1. cubic PtAlSn (F-43m): r²SCAN+rVV10 density of states within about 0.2 eV of the Fermi level 0.316 states/eV per atom, mean Fermi velocity 10.47 10⁵ m/s, Drude plasma energy (mean over directions) 7.255 eV, resistivity times mean free path, ρλ (mean over directions) 10.71 10⁻¹⁶ Ω m²